BiCrO4F in C2/m by r2SCAN+U -> magnetic moment per atom 0.00 μB per atom
NbPSe in Immm by r2SCAN -> formation energy per atom -0.83 eV/atom
CaTi2SnO6 in Amm2 by r2SCAN+rVV10 -> ρ_calc 4.62 g/cm^3, energy relative to the most stable decomposition products 39 meV per atom, cohesive energy per atom 6.29 eV/atom
Cs2V5O13 in I4mm by r2SCAN+U -> formation energy per atom -2.42 eV/atom
PtIn6Ge2O9 in Fm-3m by r2SCAN -> ρ_calc 7.56 g/cm^3, energy relative to the most stable decomposition products -27 meV per atom, cohesive energy per atom 4.59 eV/atom
FeAlSi in P4mm by r2SCAN -> bulk modulus 116 GPa
La2Ni3ZnSi4 in P-4m2 by r2SCAN, for the best-conducting or the mean polarisation (remark: above a zero of ε1 at 1.43 eV that is too damped to count) -> energy of the lowest-lying plasmon mode for the most conducting or the mean polarization 15.30 eV
BaSnS2 in P2_1/c by r2SCAN+rVV10 -> magnetic moment per atom 0.00 μB per atom
Cu2Al2Te3Se in C2 by r2SCAN's bands fitted to HSE06's (with spin-orbit coupling) -> bandgap of the input band structure (HSE06 with SOC) 1.91 eV
Y4C2F in R-3m, temperature: 300 by Boltzmann equation in PET-MAD, on a structure that the potential relaxed and DFT didn't (remark: without scattering by electrons; metallic, and in good metals electrons carry most of the heat; the lattice part leaves out scattering by electrons, so may be too high) -> lattice thermal conductivity κ_b at 300 K from BTE calculations with an ML potential 5.35 W/mK, c-axis lattice thermal conductivity at 300 K from the Boltzmann transport equation with a machine-learned potential 1.70 W/mK
Sc4Bi3Se in Cmmm by r2SCAN+rVV10 -> ρ_calc 7.31 g/cm^3, energy relative to the most stable decomposition products 38 meV per atom, cohesive energy per atom 4.46 eV/atom, Fermi-level density of states 0.33 per eV per atom
FeBrCl in P6_3mc by r2SCAN+rVV10 (remark: the magnetic order is undecided) -> maximum atomic magnetic moment μ_max 3.51 μ_B, net magnetization 0.00 T
Sc2Hf3N4 in P-3m1 by Ziman's formula (on r2SCAN's electron-phonon coupling, with PBEsol's spin-orbit correction) -> (1/ρ)(dρ/dT) of the phonon-limited resistivity at 300 K in r2SCAN with any SOC correction 0.417 % per K
Mn2Sn3O8 in P63mc by r2SCAN+U -> maximum atomic magnetic moment μ_max 4.21 μ_B, net magnetization 0.00 T, energy advantage of parallel spin alignment over the best alternative arrangement -9 meV per magnetic atom
thiospinel CuPt2S4 by r2SCAN -> volume 17.7 Å³ per atom
Y3Zr2N4 in P-3m1 by r2SCAN -> a* minus b* in the CIE L*a*b* colour space -37.3
Al2BiAs in P-4m2 by r2SCAN+rVV10 -> ρ_calc 5.21 g/cm^3, energy relative to the most stable decomposition products 77 meV per atom, cohesive energy per atom 3.50 eV/atom
Zr2PbC in P6_3/mmc by r2SCAN -> volume 18.7 Å³ per atom
CaCu5 in P6/mmm, (11-20) surface by r2SCAN -> WF 3.88 eV
NaSbI4 in C2/m by r2SCAN+rVV10 -> formation energy per atom -0.71 eV/atom
AgInGeSe4 in I-4 by r2SCAN -> r2SCAN Boltzmann-transport lattice thermal conductivity κ_l along the best-conducting direction at 300 K 2.18 W/mK
spinel cadmium indate in Fd-3m by PBEsol, with the gap widened to HSE06's -> optical dielectric constant ε_∞ with the gap opened to match HSE06 4.2, static dielectric constant with the band gap corrected to the HSE06 value 10.6
CaHfBr6 in P-31m by PBE0 -> volume 43.7 Å³ per atom
Tm4Pd3Ge in Pmm2 by linear response in r2SCAN -> EPC constant λ 0.47
MoGeSi in I4mm by r2SCAN -> principal plasma energy ratio ħω_p,mid/ħω_p,max 0.83, solar absorptance of a flat surface 52 %, daylight transmittance at a film thickness of 200 nm 0.00 %, LSPR quality factor −ε′/ε″ (λ = 555 nm) 0.00, optical reflectivity at a wavelength of 555 nm 55 %, reflectance difference between polarizations at 555 nm 12 points
naquite (iron monosilicide), temperature: 300 by PBEsol -> c-axis lattice thermal conductivity at 300 K (BTE, PBEsol) 23.44 W/mK; vs experiment: thermal conductivity = 10.13 W/(m K) (293 K)
Fe3Al2B2 in Cmmm by r2SCAN -> bulk modulus 173 GPa
Y4Ga2O in I4/mmm by r2SCAN, for the best-conducting or the mean polarisation (remark: above a zero of ε1 at 0.38 eV that is too damped to count) -> energy of the lowest-lying plasmon mode for the most conducting or the mean polarization 12.89 eV
(10-14) Sc2SbTe surface in R-3m by r2SCAN+rVV10 -> WF 3.55 eV
LiBe2GaTe4 in I-42m by DD-r2SCANH with spin-orbit coupling -> lowest direct band-to-band transition energy minus band gap in DD-r2SCANH 0.87 eV
HfTiCN in R3m by r2SCAN, with independent particles -> extinction coefficient k of the film at 365 nm 1.68, n (film, λ = 365 nm) 2.92
KAgCd in Imma by isotropic Eliashberg theory in PBEsol -> superconducting T_c within the isotropic approximation to Eliashberg theory 0.0 K